Calculated properties

hexagonal HfWN2 (P-6, No. 174), Mo replacing W (3-fold site), doped with 11.1% molybdenum | DFT-r2SCAN | a: 5.231 Å | c: 5.824 Å | average of the 3 shortest interatomic distances from the doping site: 2.019 Å | change in average atomic volume: -0.059 %
rhombohedral La6Rh2CoPt (R3, No. 146), Ag replacing Rh (next to 1 Co and 6 La), 1/8 substitution | DFT-r2SCAN | a: 7.166 Å | c: 19.91 Å | average of the 7 shortest interatomic distances from the doping site: 3.102 Å | change in average atomic volume: 0.842 %
tetragonal Pt12InSn3 (P4/mmm, No. 123) | DFT-r2SCAN | a: 4.023 Å | c: 16.07 Å
monoclinic Si5CGe4 (Cm, No. 8) | DFT-PBEsol | a: 19.66 Å | unit cell dimension b: 3.728 Å | c: 5.305 Å
monoclinic NbW3S7Se (Cm, No. 8) | r2SCAN+D3(BJ) | a: 12.37 Å | unit cell dimension b: 3.235 Å | c: 11.21 Å | ρ: 7.093 g cm⁻³ | ⟨d_NN⟩: 2.418 Å | lattice parameter β (conventional cell): 98.52 deg
cubic Fr2NaAsBr6 (Fm-3m, No. 225) | DFT-HSE06 | a: 11.25 Å | ρ: 4.769 g cm⁻³ | ⟨d_NN⟩: 2.950 Å | shortest interatomic distance: 2.651 Å
monoclinic ordered AlP0.25As0.75 (Pm, No. 6) | DFT-HSE06 | a: 6.518 Å | unit cell dimension b: 3.971 Å | c: 6.874 Å
In2GeSiO7 (Cm), Sc substituting for In, 1 in 6 | DFT-r2SCAN | a: 6.640 Å | unit cell dimension b: 8.708 Å | c: 4.825 Å | average of the 6 shortest interatomic distances from the doping site: 2.124 Å | change in average atomic volume: -0.610 %
tetragonal Cs2TeI4 (I4/mmm, No. 139) | DFT-r2SCAN | a: 8.621 Å | c: 10.18 Å
Cs2AuBi (Cmcm) | DFT-PBEsol | a: 11.74 Å | unit cell dimension b: 7.913 Å | c: 7.285 Å
tetragonal Sc5Co4Ni (P4/mmm, No. 123) | DFT-r2SCAN | a: 3.143 Å | c: 15.68 Å
M-yttrium tantalate (C2/c, No. 15), Mn replacing Ta, 1/4 substitution | DFT-r2SCAN | a: 7.029 Å | unit cell dimension b: 11.02 Å | c: 5.028 Å | average of the 4 shortest interatomic distances from the doping site: 1.729 Å | change in average atomic volume: -0.925 %
orthorhombic SrYAuSe3 (Cmcm, No. 63), Br replacing Se (6-fold site), 1/18 substitution | DFT-r2SCAN | a: 4.144 Å | unit cell dimension b: 13.97 Å | c: 10.73 Å | average of the 6 shortest interatomic distances from the doping site: 3.146 Å | change in average atomic volume: 1.325 %
chalcopyrite copper aluminum diselenide | DFT-r2SCAN | a: 5.593 Å | c: 11.04 Å [lab value: a = 5.617, c = 10.92 Å (chalcopyrite, 298 K)]
tetragonal ScHfCoZn (P4mm, No. 99), Zr replacing Hf, doped with 25% zirconium | DFT-PBEsol | a: 3.172 Å | c: 6.523 Å | average of the 13 shortest interatomic distances from the doping site: 2.909 Å | change in average atomic volume: 0.342 %
trigonal HgZn5S4Se2 (P3m1, No. 156), P replacing S (site 1 of 4), 1/16 substitution | DFT-r2SCAN | a: 3.916 Å | c: 19.50 Å | average of the 4 shortest interatomic distances from the doping site: 2.311 Å | change in average atomic volume: -0.134 %
Y5ZrN6 (C2/m), O substituting for N (site 1 of 2), 1 in 18 | DFT-r2SCAN | a: 5.917 Å | unit cell dimension b: 10.23 Å | c: 5.911 Å | average of the 6 shortest interatomic distances from the doping site: 2.453 Å | change in average atomic volume: -0.255 %
nickel aluminate spinel, Mo replacing Ni, 1/4 substitution | DFT-PBEsol | a: 8.132 Å | average of the 4 shortest interatomic distances from the doping site: 1.943 Å | change in average atomic volume: 2.360 %
trigonal ordered CaCu2Si0.5Ge0.5 (P-3m1, No. 164) | DFT-r2SCAN | a: 4.109 Å | c: 9.887 Å
C15 GdIr2, Zr replacing Gd, 1/8 substitution | DFT-PBEsol | a: 7.493 Å | average of the 16 shortest interatomic distances from the doping site: 3.108 Å | change in average atomic volume: -0.788 %
tetragonal FeIr2Zn (P4/mmm, No. 123), Ni replacing Ir, 1/16 substitution | DFT-PBEsol | a: 2.707 Å | c: 7.096 Å | average of the 12 shortest interatomic distances from the doping site: 2.618 Å | change in average atomic volume: -0.778 %
Zn8SSe4Te3 (Pm) | DFT-r2SCAN | a: 7.096 Å | unit cell dimension b: 4.100 Å | c: 13.46 Å
Hf4NbC5 (C2/m), Sc substituting for Hf (site 1 of 2), 1 in 12 | DFT-r2SCAN | a: 5.641 Å | unit cell dimension b: 3.257 Å | c: 13.44 Å | average of the 6 shortest interatomic distances from the doping site: 2.338 Å | change in average atomic volume: 0.073 %
La3SnO (R-3m), N substituting for O, 1 in 7 | DFT-r2SCAN | a: 7.166 Å | c: 8.777 Å | average of the 6 shortest interatomic distances from the doping site: 2.514 Å | change in average atomic volume: 0.390 %